Simulation summary

gas-phase dissociative ionization e⁻ + Rh(CNMe) → Rh⁺ + CNMe + 2 e⁻, CNMe: methyl isocyanide
functional: CCSD(T)//ωB97X-D3(BJ)
remark: not checked against measurements; a large triples correction; an atom's spin-orbit lowering may be too small
Eth (thermochemical, 0 K): 9.58 eV

formation of the loosely bound complex SiF3(NH3)⁻ and a free F atom by DEA to SiF4(NH3) in the gas phase
functional: ωB97M-V//ωB97X-D3(BJ)
remark: not checked against measurements
Eth (thermochemical, 0 K): 4.51 eV

the gas-phase dissociative electron attachment e⁻ + EtCOOH → C2H5 + HOCO⁻, parent molecule: propionic acid
functional: B2GP-PLYP-D3(BJ)//ωB97X-D3(BJ)
remark: not checked against measurements
Eth (thermochemical, 0 K): 2.52 eV

gas-phase dissociative electron attachment e⁻ + ClO3F → ClO2F⁻ (much stretched) + O
functional: B2GP-PLYP-D3(BJ)//ωB97X-D3(BJ)
remark: not checked against measurements
Eth (thermochemical, 0 K): -0.43 eV

gas-phase dissociative ionization e⁻ + c-C3H6 → C3H5 (SMILES [CH]1CC1) + H⁺ + 2 e⁻, parent molecule: cyclopropane
functional: PBE0-D3(BJ)//ωB97X-D3(BJ)
Eth (thermochemical, 0 K): 18.08 eV

the gas-phase dissociative electron attachment e⁻ + SiFCl2I → SiFClI + Cl⁻
functional: B2GP-PLYP-D3(BJ)//ωB97X-D3(BJ)
remark: not checked against measurements
Eth (thermochemical, 0 K): 1.07 eV

gas-phase reaction e + SnCl3(NSi2H6) → SnCl2(NSi2H6) + Cl⁺ + 2e
functional: r2SCAN-D4//ωB97X-D3(BJ)
remark: not checked against measurements
Eth (thermochemical, 0 K): 16.55 eV

gas-phase dissociative ionization e⁻ + ZnMe(NC4H8) → ZnMe⁺ + NC4H8 + 2 e⁻, ligand: pyrrolidino
functional: PBE0-D3(BJ)//ωB97X-D3(BJ)
remark: not checked against measurements
Eth (thermochemical, 0 K): 10.06 eV

electron-impact cracking of GeOCl gas to GeCl⁺ + O + 2e⁻
functional: r2SCAN-D4//ωB97X-D3(BJ)
remark: not checked against measurements
Eth (thermochemical, 0 K): 11.77 eV

gas-phase DEA channel TiCl4(OH2) + e⁻ → TiCl4⁻ + H2O
functional: r2SCAN-D4//ωB97X-D3(BJ)
remark: not checked against measurements
Eth (thermochemical, 0 K): -2.12 eV

e + NiCl(NH2) → NH2 + NiCl+ + 2e (dissociative ionization, gas phase)
functional: CCSD(T)//ωB97X-D3(BJ)
remark: not checked against measurements
Eth (thermochemical, 0 K): 12.46 eV

the gas-phase dissociative ionization e⁻ + RhOF2 → RhOF + F⁺ + 2 e⁻
functional: B2GP-PLYP-D3(BJ)//ωB97X-D3(BJ)
remark: not checked against measurements
Eth (thermochemical, 0 K): 20.87 eV